Computed values

We ran optB88-vdW on sodium bromide (NaBr) [Fm3̄m, #225] (on the lattice of AgBr) and found that its electron effective mass is 0.31 m0. We ran SCAN on chalcopyrite MgSiP2 [I-42d] (-0.8% uniaxial strain along [001]) and found that its electron effective mass is 0.35 m0. When CaHf₂O₆Sr [Fm3̄m, #225] is calculated with PBEsol, the electron effective mass is 0.48 m0. We ran r2SCAN+rVV10 on BaAl2HfO6 [P4/mmm] and found that its electron effective mass is 0.57 m0. We ran PBEsol on K₂O₆TaV [Amm2, #38] and found that its electron effective mass is 0.75 m0. When a 2D slab of BiSbTe₃ is calculated with PBE, the electron effective mass is 0.09 m0. We ran LDA on Pb2ZrSnO6 [R3m] and found that its electron effective mass is 0.34 m0. We ran PBEsol on InGa2P2As [I-4m2] and found that its electron effective mass is 0.06 m0. When lanthanum aluminium oxide (LaAlO₃) [Imma, #74] is calculated with PBEsol, the electron effective mass is 0.63 m0. We ran PBEsol on Ge₃O₈Pb₅ [Imm2, #44] and found that its electron effective mass is 0.35 m0. We ran PBE on Ba₃OP₂Zn [P4/mmm, #123] and found that its electron effective mass is 0.46 m0. When a 2D slab of ordered Sn₀.₅Ge₀.₅Se (+4.8% biaxial strain in its plane) is calculated with PBEsol, the electron effective mass is 0.28 m0.